First-principles data

1. Rb2PbHfSe4 (P1): r2SCAN meta-GGA total-energy difference E − E(ordered P2/m) -10.55 meV atom⁻¹
2. La4GeP2Se (Cmmm): r2SCAN meta-GGA total-energy difference E − E(ordered P2/m) 15.40 meV atom⁻¹
3. Ni2GaSnAl (P21/m): HISS (remark: doubtful: it includes the strain energy of another functional's geometry) total-energy difference E − E(ordered P2/m) 6.451 meV atom⁻¹
4. Ca2LaInS4 (Imma), Imma order with 46% unlike pairs: PET-OMat-S+D3(BJ) (machine-learned potential) total-energy difference E − E(ordered P2/m) -0.244 meV atom⁻¹
5. MgPbSn2Te4 (Cmmm): DFT-LDA (remark: doubtful: it includes the strain energy of another functional's geometry) total-energy difference E − E(ordered P2/m) -18.17 meV atom⁻¹
6. NbZrW2C4 (P-1): SCAN+rVV10 (remark: doubtful: it includes the strain energy of another functional's geometry) total-energy difference E − E(ordered P2/m) 27.67 meV atom⁻¹
7. Sr4PSbICl (P-1), P-1 order: CAM-B3LYP (remark: doubtful: it includes the strain energy of another functional's geometry) total-energy difference E − E(ordered P2/m) -56.62 meV atom⁻¹
8. HfZr2PtSe8 (P1): rev-vdW-DF2 total-energy difference E − E(ordered P2/m) 12.94 meV atom⁻¹
9. CaPbSn2Te4 (Cmmm): HSE06 hybrid DFT total-energy difference E − E(ordered P2/m) -9.016 meV atom⁻¹
10. Cd2HfZrN4 (Imma), Imma order with 46% unlike pairs: PET-OMAD-S (machine-learned potential) total-energy difference E − E(ordered P2/m) 3.538 meV atom⁻¹
11. Ga2SeS (R3m), R3m order with 33% unlike pairs: rev-vdW-DF2 total-energy difference E − E(ordered P2/m) 5.892 meV atom⁻¹
12. LaY2ScP4 (Imma), Imma order with 46% unlike pairs: SG4 (remark: doubtful: it includes the strain energy of another functional's geometry) total-energy difference E − E(ordered P2/m) -0.074 meV atom⁻¹
13. SrMgSn2Se4 (Imma), Imma order with 62% unlike pairs: r2SCAN meta-GGA total-energy difference E − E(ordered P2/m) -24.06 meV atom⁻¹
14. Cr2TaNbC4 (Cmmm): HISS (remark: doubtful: it includes the strain energy of another functional's geometry) total-energy difference E − E(ordered P2/m) 5.348 meV atom⁻¹
15. PbSn2HgSe4 (Imma), Imma order with 46% unlike pairs: HSE06 hybrid DFT (remark: doubtful: it includes the strain energy of another functional's geometry) total-energy difference E − E(ordered P2/m) -0.128 meV atom⁻¹
16. ZrSnPt2Se8 (P1): PBE0 (remark: doubtful: it includes the strain energy of another functional's geometry) total-energy difference E − E(ordered P2/m) -18.61 meV atom⁻¹
17. AgSn2InTe4 (Imma), Imma order with 46% unlike pairs: PET-OMAD-S (machine-learned potential) total-energy difference E − E(ordered P2/m) 0.145 meV atom⁻¹
18. ZrPtS4 (P-1): DFT-LDA (remark: doubtful: it includes the strain energy of another functional's geometry) total-energy difference E − E(ordered P2/m) -42.23 meV atom⁻¹
19. PbCdSn2Se4 (Cmmm): HSE06 hybrid DFT (remark: doubtful: it includes the strain energy of another functional's geometry) total-energy difference E − E(ordered P2/m) -17.72 meV atom⁻¹
20. Y4GeBiSe2 (Cmmm): PET-OMAD-S (machine-learned potential) total-energy difference E − E(ordered P2/m) -19.32 meV atom⁻¹
21. Li2YScTe4 (Cmmm): BLYP (remark: doubtful: it includes the strain energy of another functional's geometry) total-energy difference E − E(ordered P2/m) 103.6 meV atom⁻¹
22. ScAgSn2Se4 (P-1), P-1 order: BLYP (remark: doubtful: it includes the strain energy of another functional's geometry) total-energy difference E − E(ordered P2/m) -36.23 meV atom⁻¹
23. SrCd2YTe4 (Imma), Imma order with 46% unlike pairs: r2SCAN-L (remark: doubtful: it includes the strain energy of another functional's geometry) total-energy difference E − E(ordered P2/m) 0.250 meV atom⁻¹